Simulation summary

A gallium substitutional on germanium in GeO6Si2 (space group C2/c) (1 out of 4) was studied in r²SCAN, where its lattice parameter a equals 10.68 Å, its b equals 11.10 Å, its lattice parameter c equals 5.097 Å, its average of the 4 shortest interatomic distances from the doping site equals 1.815 Å and its lattice volume change on a per-atom basis equals 1.517 %.
Within r²SCAN, Cl substituting for S (next to 4 Cd) in CdZnSSe (space group P3m1) (25% Cl) is found to have a lattice parameter a of 4.041 Å, a lattice parameter c of 27.97 Å, an average of the 4 shortest interatomic distances from the doping site of 2.842 Å and a lattice volume change on a per-atom basis of 3.017 %.